Calculations on the band of the Hf-O stretch of O bonded to Hf and Si (mixed with the antisymmetric Hf-O stretch of O bonded to three Hf and Si; one mode per cell) at the reacting site after the step O-H* + Si2Cl6 → O-Si(SiCl3)Cl2* + HCl (SiCl3 = trichlorosilyl) on hydroxylated m-HfO$_{2}$(-111) with 2.3 terminal and 2.3 bridging OH groups per nm² (1.3 nm² supercell) with rev-vdW-DF2 (remark: not checked against measurements; the product may have lower forms) yield an infrared band strength per cell for out-of-plane polarisation of 18 km/mol.
With r²SCAN+rVV10, we obtain for the band of the antisymmetric C-H stretch of CH3 bonded to Si (2 modes per cell) at the reacting site before the step Cl* + SiMe3* → SiMe3Cl (earlier: SiMe3Cl dissociates at its bond to Cl) on clean (0001) surface of ruthenium (1.0 nm² supercell) (remark: not checked against measurements) an infrared band strength per cell for out-of-plane polarisation of 3.1 km/mol.
Calculations on the band of the bend of OH bonded to Si (the higher in wavenumber of 2 such; one mode per cell) at the reacting site before the step O-Ru(C5H5)* + HCOOH → O-Ru(O2CH)* + CpH (earlier: RuCp2 binds at O-H and loses Cp as CpH) on α-cristobalite SiO$_{2}$(101) surface with 4.9 single silanol groups per nm² (1.6 nm² supercell) with r²SCAN+rVV10 (remark: not checked against measurements) yield an infrared band strength per cell for out-of-plane polarisation of 46 km/mol.
With PBEsol, we obtain for the band of the P-H stretch of PH2 bonded to Si (2 modes per cell) at the reacting site after the step PH3(g) → PH2* + H* (at the two atoms of one dimer (bare Si and bare C)) on clean 2×1-reconstructed Si(001) surface (2.4 nm² supercell) (remark: not checked against measurements; the product may have lower forms) an infrared band strength per cell for out-of-plane polarisation of 3.5 km/mol.
With PBEsol, we obtain for the band of the Al-O stretch of O bonded to Al and two Zn (mixed with the skeletal bend at Zn bonded to four O; one mode per cell) at the reacting site before the step O-H* + O-AlCl2* → (O)2AlCl* + HCl (earlier: AlCl3 monomer binds at O-H and loses Cl as HCl) on a-InGaZnO$_{4}$ with 6.9 surface OH sites per nm² (1.2 nm² supercell) (remark: not checked against measurements; one small patch, and a learned potential made the glass; other bonds also changed, which the equation doesn't show) an infrared band strength per cell for out-of-plane polarisation of 33 km/mol.
Calculations on the band of the antisymmetric N-H stretch of weakly hydrogen-bonded NH2 bonded to Si (one mode per cell) at the reacting site after the step N-HfCl3* + N2H4 → N-HfCl2(NHNH2)* + HCl (earlier: HfCl4 binds at N-H and loses Cl as HCl) on β-Si3N4(0001) with 6.0 NH2 and 6.0 NH per nm² (1.5 nm² cell) with PBEsol (remark: not checked against measurements; the product may have lower forms) yield an infrared band strength per cell for out-of-plane polarisation of 5.2 km/mol.
Calculations on the band of the antisymmetric C-H stretch of CH3 bonded to N (2 modes per cell) at the reacting site before the step NMe2* → NMe* + CH3* (earlier: NMe2 is adsorbed alone) on bare Mo(110) (1.1 nm² cell) with rev-vdW-DF2 (remark: not checked against measurements) yield an infrared band strength per cell for out-of-plane polarisation of 1.7 km/mol.
Calculations on the band of the bend of OH bonded to Hf and two La (the 4th highest in wavenumber of 4 such; one mode per cell) at the reacting site after the step O-HfCl3* + H2O → O-HfCl2(OH)* + HCl (earlier: HfCl4 binds at O-H and loses Cl as HCl) on hydroxylated hexagonal La$_{2}$O$_{3}$(0001) at a coverage of 10.0 OH per nm² (1.2 nm² supercell) with PBEsol (remark: not checked against measurements; one of several forms of this termination; the product may have lower forms; less sure, as it couples to atoms that were held; rough, from few k-points) yield an in-plane IR intensity per cell (x + y) of 110 km/mol.
With rev-vdW-DF2, we obtain for the band of the antisymmetric Hf-Cl stretch of Cl bonded to Hf (one mode per cell) at the reacting site after the step S-H* + HfCl4 → S-HfCl3* + HCl on Ge(100)-(2×1) with 0.5 ML SH and 0.5 ML H (one of each on every dimer, SH all on one side of the row) (1.3 nm² supercell) (remark: not checked against measurements; the product may have lower forms) an infrared band strength per cell for out-of-plane polarisation of 2.5 km/mol.
With PBEsol, we obtain for the band of the antisymmetric deformation of CH3 bonded to Al (2 modes per cell) at the reacting site before the step Cl* + AlMe2* → AlMe2Cl (earlier: AlMe2Cl monomer dissociates at its bond to Cl) on bare Ir(111) (1.0 nm² cell) (remark: not checked against measurements) an infrared band strength per cell for out-of-plane polarisation of 0.1 km/mol.